DFT results

| compound | symmetry | case | functional | lowest optical-branch frequency at the BZ center (negative for an imaginary mode) [cm⁻¹] | mean clamped-ion dielectric constant |
|---|---|---|---|---|---|
| Ca$_2$AsCl | P3m1, No. 156 | biaxially strained by -1.5% in the (0001) plane | DFT (PBEsol) | 89.60 | 5.251 |